At the PBEsol level, Y2IrAgC [P4/mmm] shows a density of states within about 0.4 eV of the Fermi level of 0.366 states/eV per atom and a highest zone-centre vibration of the computed cell of 986.8 cm⁻¹.
At the r2SCAN level, HfMoN2 [P-6] shows a density of states within about 0.4 eV of the Fermi level of 0.193 states/eV per atom.
According to PBEsol, β-AuTi3 has a density of states within about 0.4 eV of the Fermi level of 1.065 states/eV per atom.
According to HSE06, copper sulfide (CuS) [Fm-3m] has a density of states within about 0.4 eV of the Fermi level of 0.444 states/eV per atom and a highest zone-centre vibration of the computed cell of 285.8 cm⁻¹.